* ScNbB3(1 5 0) surface (Cmcm): r2SCAN workfunction 3.6 eV
* K2S2 (potassium disulfide) (P-62m): derived from HSE06, and from the study of self-trapping (r²SCAN+rVV10, with the carrier's self-interaction removed), with any spin-orbit correction calculated band gap (including any spin-orbit correction) minus the self-trapped hole level depth 1.68 eV
* V2TeSe3 (Pm): r²SCAN+rVV10 (remark: the magnetic order is undecided) net magnetic moment μ 0.4 μB per atom
* niobium gallium carbide MAX phase(10-10) surface (P6_3/mmc): r2SCAN surface energy per unit area 2.0 J/m^2
* 1T-PtSe2 (P-3m1), (0001) surface: r²SCAN+rVV10 surface energy per unit area 0.2 J/m^2
* PbZr4S8 (R-3m): r²SCAN+rVV10 heat of formation -1.6 eV per atom
* Mg2ZnSe2S (Cmc21): r2SCAN bulk modulus 58 GPa
* AgSi29N40 (P1): r2SCAN volume 11 Å³ per atom
* BaV4O9(1 0 0) surface (P2/c): r²SCAN+U ionization energy 3.6 eV
* Ca3PtSb2 (Pnma): r²SCAN+rVV10 bulk modulus 50 GPa
* LuTa3O9 (P2_1/m): r2SCAN volume 12 Å³ per atom
* LiSnTe2 (R-3m), neutral tin-site vacancy (V_Sn), tin-rich environment: r2SCAN ΔE_f 1.7 eV
* Sr24SnGe7O40 (Imm2): r²SCANh calculated electronic band gap E_g with SOC included 3.92 eV, density ρ 5.22 g/cc, energy relative to competing phases 46 meV/atom
* RbTl3(IO3)6(0 0 1) surface (P-1): r2SCAN surface energy per unit area 0.2 J/m^2
* Y3ScO6 (R-3), neutral oxygen-site vacancy (V_O): r2SCAN change in net spin moment caused by a single vacancy 0.00 Bohr magnetons
* Zr5GaSn3 (P6_3/mcm): r2SCAN heat of formation -0.7 eV per atom